Computed values

r²SCAN+rVV10 run on shorted ferroelectric capacitor with P4mm PbTiO3(001) meeting the terminal Co plane of CoAl(001) at both interfaces, 17 cation layers, PbO-terminated, CsCl-type CoAl strained to match the film, abrupt interfaces, single domain (remark: not checked against measurements) finished: minimum in-plane principal strain applied to the electrode to match the film (positive for tension) = -2.6 %, electrode ε1 (higher principal value, matched to film, tensile +) = -2.6 %
optB88-vdW//rev-vdW-DF2 run on reaction of adsorbed cyclo[C(CCHO)CCHCHCH] with adsorbed O to adsorbed cyclo[C(CCO)CCHCHCH] and OH on Rh(211) (remark: not checked against measurements) finished: ΔrE for separately adsorbed species = -0.15 eV
r²SCAN run on non-crystalline Ga2O3, O atom (bonded to 3 Ga; 2.85 Å from the defect) at an O vacancy (charge +2; the missing O was bonded to 3 Ga; nearest metals Ga at 2.0 Å, Ga at 2.1 Å, Ga at 2.7 Å, Ga at 3.0 Å and Ga at 3.0 Å) (remark: not checked against measurements; a learned potential made the glass; without the cell's charged background, about 0.2 eV higher per unit of positive charge; with the core hole its sign may differ) finished: initial-state chemical shift of the O 1s binding energy from its mean in the defect-free film = -0.35 eV, initial-state O 1s core-level binding energy shift relative to the same atom in the defect-free structure = -0.33 eV
ωB97X-D3(BJ) run on reactant complex of the gas-phase abstraction CuI + CH3 → Cu + CH3I, multiplicity = 2 finished: entropy with respect to the infinitely separated reactants (298 K, 1 bar) = -114.6 J/(mol K), bond length d_Cu–C of the additional bond between the two reacting species = 1.93 Å, Mayer bond index of the additional Cu–C bond joining the two reactants = 0.92, overall charge on the first reactant's atoms by Hirshfeld (stockholder) partitioning = 0.10 e, spin density summed over the first reactant's atoms = 0.61
r²SCAN+rVV10 run on Al0.75Sc0.25N:Ga (8.33 cat%), layered hexagonal structure with the layers fixed flat, epitaxially strained to the (0001) plane of the wurtzite phase at 0% biaxial strain, single Al32Sc12Ga4N48 SQS finished: V per cation = 20.30 Å³, c/a = 1.399, σ∥ (mean in-plane stress, tensile positive) = -27.7 GPa
transition-state theory on HSE06-D3(BJ)//r²SCAN+rVV10 run on a-HfO2 with 6.7 F/nm², ligand transfer F* + SOCl2 → Cl* + SOFCl, which hands Cl to a top Hf atom (originally bonded to 5 F and 1 O), lateral cell area of 1.19 nm² (remark: r2SCAN+rVV10 missed its lab check on barriers; a higher saddle may lie on the way; a lower path may exist; one patch of a glass that a learned potential made; the barrier may be largely the molecule's release from another site; the surface is metastable, as it has a lower form) finished: log10 of the reaction rate per free site (s⁻¹) from the gas at 1 Torr and 150 °C = -6.2, log10 of the reaction rate per free site (s⁻¹) from the gas at 1 Torr and 250 °C = -4.9, log10 of the reaction rate per free site (s⁻¹) from the gas at 1 Torr and 350 °C = -3.9, log10 of the surface reaction rate constant in s⁻¹ at 150 °C, from the adsorbed state = -6.1, log10 of the surface reaction rate constant in s⁻¹ at 250 °C, from the adsorbed state = -2.5, log10 of the surface reaction rate constant in s⁻¹ at 350 °C, from the adsorbed state = 0.0
LAK on r²SCAN geometries run on non-crystalline In2O3, In atom (with a share of the trapped electrons; neighbours O at 2.05, 2.10, 2.24 and 2.38 Å; nearest metal In at 2.89 Å; 2.71 Å from the defect) at interstitial H (charge -1; as a hydroxyl; nearest metals In at 2.7 Å, In at 2.7 Å, In at 2.8 Å, In at 3.0 Å and In at 3.1 Å) (remark: such values missed their lab check, which had only other elements; a learned potential made the glass; it may ionize in a larger cell; metals trap two of the electrons, and in HSE06 such forms are almost never as stable as charge +1) finished: C_Q(¹¹⁵In) = 237 MHz, quadrupolar asymmetry parameter ηQ = 0.30
r²SCAN ΔSCF on r²SCAN+rVV10 geometries run on Si0.5Ge0.5(100)-(2×1), with one H on each dimer atom, C atom (in C4H9O; bonded to 2 H, O and C) of reacted butanal (turned into C4H9O (with H from the slab, on Si)), coverage 0.82 per nm² (remark: not checked against measurements; one random arrangement of the alloy; other products may be lower) finished: core-level C 1s binding-energy shift (relative to C bonded to H, O and C in gaseous butanal) = -2.92 eV, initial-state part of the C 1s shift (relative to C bonded to H, O and C in gaseous butanal) = -0.74 eV, final-state (screening) part of the C 1s shift (relative to C bonded to H, O and C in gaseous butanal) = -2.18 eV
r²SCAN run on non-crystalline InGaZnO4, Zn atom (neighbours O at 1.92, 1.94, 1.97 and 2.01 Å; nearest metal Zn at 2.72 Å), quenched structure 3, no defects (remark: not checked against measurements; a learned potential made the glass) finished: initial-state chemical shift of the Zn 1s binding energy from its mean in the defect-free film = 0.21 eV
r²SCAN-D4//ωB97X-D3(BJ) run on gaseous B(SH)2, name: bis(sulfanyl)boron (remark: not checked against measurements) finished: ionization energy without geometry relaxation = 8.19 eV, adiabatic ionization potential = 7.10 eV, vertical first electron affinity = 0.34 eV, adiabatic electron affinity EA_ad = 0.97 eV, VDE of the anion = 1.42 eV
r²SCAN run on TaC [Fm-3m], nickel atom occupying a tantalum lattice site (remark: not checked against measurements) finished: solution energy of Ni relative to bulk Ni and bulk Ta = 3.54 eV
GGA-PBEsol run on AlCo [Pm-3m], freestanding nanowire (growth direction [110], diameter 0.66 nm), 12 atoms per unit cell, composition Al6Co6 (remark: not checked against measurements) finished: E − E_bulk per atom at 0 K = 1.306 eV/atom, excess energy normalized by the nominal surface area at 0 K = 3.05 J m⁻²
ωB97M-V//ωB97X-D3(BJ) run on gaseous BMe2, name: dimethylboron finished: B 2p AO contribution to the excess-electron MO (optimized anion) = 47 %, B 2s AO contribution to the excess-electron MO (optimized anion) = 20 %, H 1s AO contribution to the excess-electron MO (optimized anion) = 12 %, excess-electron orbital weight outside the occupied free-atom shells (relaxed anion) = 16 %, root-mean-square orbital radius r_rms of the excess electron (relaxed anion) = 2.2 Å
harmonic transition-state theory on rev-vdW-DF2 run on step in which adsorbed CH3CN and adsorbed O react to give adsorbed CH2CN and adsorbed OH on W(110) (remark: this method missed its lab check on barriers) finished: log10 of the forward rate constant in site⁻¹ s⁻¹ at 200 °C and unit coverages = -5.8, log10 of the forward rate constant in site⁻¹ s⁻¹ at 300 °C and unit coverages = -2.5, log10 of the forward rate constant in site⁻¹ s⁻¹ at 400 °C and unit coverages = -0.3, log10 of the reverse rate coefficient in s⁻¹ per surface site at 300 °C, for unit coverages of the reacting species = 11.1
rev-vdW-DF2 run on MoO(OH)* → MoO* + OH* on Si-terminated Mo5Si3(110) (remark: this method puts whole depositions too far uphill) finished: ΔrE for separately adsorbed species = 0.21 eV
r²SCAN+rVV10 run on t-phase (P42/nmc) ZrO2 with Gd and Ti dopants on 6.25% and 3.12% of the cation sites and compensating vacancies on 1.56% of the O sublattice, σ = 0, single SQS configuration, Zr29Gd2TiO63 finished: average Bader charge per Gd atom = 2.22 e, average Bader charge per Zr atom = 2.69 e, average Bader charge per Ti atom = 2.32 e, average Bader charge per O atom = -1.35 e
transition-state theory on ωB97M(2)//PBE0-D3(BJ) run on the gas-phase reaction Mo(iPrCp)2H2 + NH3 → Mo(iPrCp)2H(NH2) + H2 (remark: not checked against measurements; the barrier from the reactants' complex may be much higher) finished: base-10 logarithm of the per-molecule reaction rate in s⁻¹ at 200 °C and p(co-reactant) = 100 Pa = -27.4, base-10 logarithm of the per-molecule reaction rate in s⁻¹ at 300 °C and p(co-reactant) = 100 Pa = -22.1, base-10 logarithm of the per-molecule reaction rate in s⁻¹ at 400 °C and p(co-reactant) = 100 Pa = -18.4
transition-state theory on optB88-vdW//r²SCAN+rVV10 run on clean TiN (100) facet, MoCl5 adsorbed on a full inhibitor layer of butanethiol (bound by BuSH → C4H9S* + ½ H2; 5.6 per nm²), less one molecule per cell,, lateral cell area: 1.78 nm² (remark: not checked against measurements; the adsorbed precursor is ionized, so this holds only at about one per cell; the reference layer relaxed to a lower form; with estimated vibrations) finished: Arrhenius parameter Ea of molecular desorption at 400 °C = 1.00 eV, base-10 logarithm of the rate constant for desorption of the intact molecule in s⁻¹ at 250 °C = 7.2, base-10 logarithm of the rate constant for desorption of the intact molecule in s⁻¹ at 400 °C = 9.3, base-10 logarithm of the rate constant for desorption of the intact molecule in s⁻¹ at 550 °C = 10.7
HSE06 on r²SCAN+rVV10 geometries run on polar orthorhombic (Pca21) Hf0.5Zr0.5O2, (001) film at +3% biaxial strain, one quasi-random Hf16Zr16O64 cell, uniform polarization reversal with the polar and spacer layers swapping roles (remark: not checked against measurements; the path passes a structure below both polar states; may be too low, as this method's own top may lie elsewhere) finished: ferroelectric switching barrier = 1.1 meV per formula unit
r²SCAN+rVV10 run on bare RuAl(110), surface Ru atom (bonded to 6 Al and 4 Ru, and to O of the adsorbate; 0.1 Å above the adsorbate-free surface's top heavy atom) beside intact adsorbed SOCl2, coverage 1.00 per nm² (remark: partly dissociated, with a bond stretched by over 18%; at best metastable, as a reacted form is lower) finished: distance from Ru to its nearest bonded Al neighbour = 2.54 Å, longest Ru–Al bond length = 2.66 Å, shortest Ru–Ru bond length = 2.94 Å, longest Ru-Ru bond distance = 3.11 Å, substrate–adsorbate bond distance d(Ru–O) = 2.09 Å
HSE06 ΔSCF on r²SCAN+rVV10 geometries run on amorphous Al2O3 with a surface OH density of 7.2 nm⁻², surface O atom (bonded to 3 Al; accepting an H bond from O; 2.9 Å below the adsorbate-free surface's top heavy atom) beside intact adsorbed SiCl2, at a coverage of 0.90/nm² (remark: its lab check passed, but had no case like this; one small patch, and a learned potential made the glass; the surface is metastable, as it has a lower form; at best metastable, as a reacted form is lower; a bond of the surface opens) finished: O 1s XPS binding energy referred to the vacuum level of the surface before adsorption and calibrated to a single measured peak = 535.89 eV, O 1s core-level shift with respect to the substrate line = -0.10 eV
HSE06 at r²SCAN's lattice run on alpha-quartz SiO2 [P3221], carbon atom occupying an oxygen lattice site, defect charge -2, C1 point symmetry finished: ⟨d(C–Si)⟩ over 3 Si neighbors of the defect C = 1.759 Å
CCSD(T)//ωB97X-D3(BJ) run on dissociative electron capture by gaseous AsOBr to give AsO + Br⁻ (remark: not checked against measurements) finished: thermochemical threshold Eth(0 K) = -0.48 eV
r²SCAN run on Sc-doped wurtzite GaN (33.3% of cations replaced), dopants in full columns along [0001], zero stress, Ga32Sc16N48 supercell, homogeneous polarization switching via the layered hexagonal phase (remark: the same calculation in r2SCAN+rVV10 missed its lab check; real films switch at far lower fields) finished: intrinsic coercive field for forward switching, from the steepest slope of the energy path = 24.8 MV/cm, intrinsic coercive field from the maximum slope of the switching path, backward = 24.8 MV/cm